Calculated properties

At the HSE06 hybrid DFT level, neutral calcium on the barium site (Ca_{Ba}) (site 1 of 2) in CaBa3F8 (I4/mmm) (24-atom host supercell, chemical potentials taken from the elemental phases) (remark: doubtful: it includes the strain energy of another functional's geometry) shows a defect formation enthalpy ΔH_f of 0.31 eV.
According to r2SCAN meta-GGA, the neutral germanium vacancy (V_{Ge}) (site 4 of 6) in Sn7Ge6Si3 (Pm) (32-atom host supercell, chemical potentials taken from the elemental phases) has a defect formation enthalpy ΔH_f of 1.04 eV.
According to GGA-PBEsol, a neutral Ni-on-Y antisite in YNiCuZn (R3m) (32-atom cell, from the pure elements) has a defect formation enthalpy ΔH_f of 3.03 eV.
At the DFT-LDA level, a neutral Li interstitial in LiAcSbH (P3m1) (32-atom cell, from the pure elements) (remark: doubtful: it includes the strain energy of another functional's geometry) shows a defect formation enthalpy ΔH_f of 1.23 eV.